(100)-oriented Cu2HgSiS4 surface (I-42m, tetragonal), slab thickness = 8.1 Å
functional: r2SCAN meta-GGA
surface energy: 0.71 J/m2